InAl3 (space group I4/mmm), (100) surface plane, 10.5 Å film by GGA-PBEsol -> density of states within about 0.2 eV of the Fermi level 0.456 states/eV per atom
GaInSe2 (space group Cm), two-dimensional (2D) nanosheet, 2 layers by PBE+D3(BJ) -> ionization potential 5.56 eV
MgZnSSe (space group R3m), (11-20) surface, 4.0 Å film by MACE-MPA-0 (machine-learned potential) -> surface energy 0.31 J/m2
NbTaK2O6 (space group R3m) by HSE -> calculated band gap 3.60 eV [experiment: KTa0.5Nb0.5O3 (alloy): band gap = 3.6 eV]
IrTiO4 (space group Cmmm), (100) surface plane, 9.6 Å film by GGA-PBE (remark: doubtful: it includes the strain energy of another functional's geometry) -> surface energy 1.33 J/m2
PtIrSi2 (space group Pmn21), (100) surface plane, 7.1 Å film by DFT-LDA -> work function 5.14 eV
PtTe (space group R-3m), sheet, 1 layer by GGA-PBE -> density of states within about 0.2 eV of the Fermi level 0.596 states/eV per atom
W3Nb3C5 (space group Cm) by PET-OMAD-S (machine-learned potential) -> bulk modulus 301 GPa
SnBaO2 (space group P21/c) by GGA-PBEsol -> lattice constant a 5.217 Å, lattice constant b 10.93 Å, lattice constant c 5.457 Å, density 6.158 g/cm³, mean distance to the nearest neighbour 2.234 Å, β of the conventional cell 92.65 °
NbTaO2S2 (space group Cm) by PBE+D3(BJ) -> lattice constant a 11.35 Å, lattice constant b 3.166 Å, lattice constant c 5.298 Å, density 6.457 g/cm³, mean distance to the nearest neighbour 2.185 Å, β of the conventional cell 90.03 °
Sn4CuAu3 (space group C2/m), (100) surface plane, 16.1 Å film by revPBE+D3(BJ) -> density of states within about 0.2 eV of the Fermi level 0.440 states/eV per atom
Al2InSb3 (space group P3m1), (11-20) surface plane, 9.0 Å film by PET-MAD-S 1.6+D3(BJ) (machine-learned potential) -> surface energy 0.68 J/m2